Task: estimate the r2SCAN result for Co2RhS4 (Imma, #74).
Answer: Co 3d orbital occupancy per atom 7.6, band center ε_3d − E_VBM of occupied Co states -2.18 eV, Rh 4d orbital occupancy per atom 7.8, band center ε_4d − E_VBM of occupied Rh states -2.80 eV, S 3p orbital occupancy per atom 4.5 and band center ε_3p − E_VBM of occupied S states -4.00 eV

Task: estimate the r2SCAN result for TlAgAu2F8 (I-4, #82).
Answer: electron effective mass 3.30 m_e

Q: What does r2SCAN give for PrCuSb2 (P4/nmm, #129)?
A: The bare intraband plasma frequency ħω_p is 4.83 eV, the lowest principal unscreened plasma frequency is 1.69 eV, the energy of the lowest plasmon mode is 14.73 eV, the α_s (opaque sample) is 46 %, the visible light transmittance of a 10 nm film is 28 % and the hyperbolic window width is 0.32 eV.

Q: What does r2SCAN give for Ag2HgTcF8 (P2/m, #10)?
A: The hole effective mass along [010] is 2.5 m_e and the hole mass m_h at 8 degrees from [101] is 31 m_e.

Task: estimate the r2SCAN result for YNi2Al2 (I4/mmm, #139).
Answer: volume 16 Å^3/atom

Task: estimate the r²SCAN+rVV10 result for Mg6RhBi2 (Immm, #71).
Answer: Drude plasma frequency 3.00 eV, rms electron group velocity at E_F 5.52 ×10⁵ m/s, electrical resistivity times electron MFP 32.8 ×10⁻¹⁶ Ω m², minimum plasma frequency 2.74 eV, max. plasma freq. 3.16 eV and ρλ product along the best axis 28.7 ×10⁻¹⁶ Ω m²

Q: What does r2SCAN give for HfFeAl3 (Pnma, #62)?
A: The Fe spin moment magnitude (with SOC) is 1.73 μB.

Task: estimate the r2SCAN result for NbVIrPt (Pmmm, #47).
Answer: Nb 4d orbital occupancy per atom 4.3, E_F-referenced center of mass of the occupied Nb 4d partial DOS -3.06 eV, V 3d orbital occupancy per atom 3.8, E_F-referenced center of mass of the occupied V 3d partial DOS -1.92 eV, Ir 5d orbital occupancy per atom 7.9 and E_F-referenced center of mass of the occupied Ir 5d partial DOS -3.39 eV